crystal  symmetry  system  lab value  theory  valence band maximum below the vacuum level [eV]
CdTe(1 0 0) slab  #136  thickness t = 11.9 Å  CdTe (phase not stated): ionisation energy = 5.78 eV (photothreshold)  HSE06 hybrid DFT  5.88